DFT results

We ran vdW-DF on the (10-10) surface of lonsdaleite (C) (13.1 Å film, hydrogen-capped) (remark: doubtful: it includes the strain energy of another functional's geometry) and found that its E_surf with the bulk solid and H2 molecules as reference states is -0.438 J/m².
When a neutral P-on-As antisite in Al2PAs (space group R3m) (52-atom cell, from the pure elements) is calculated with MACE-MPA-0 (machine-learned potential), the energy of formation is -0.35 eV.
We ran GGA-PBEsol on the (11-20) surface of AgTaO3 (space group R-3c) (5.5 Å film) and found that its surface energy γ is 0.76 J/m².
When a NaLaO2(001) slab (space group I41/amd, no. 141) (14.2 Å film) is calculated with DFT-LDA, the calculated smallest direct gap is 2.143 eV.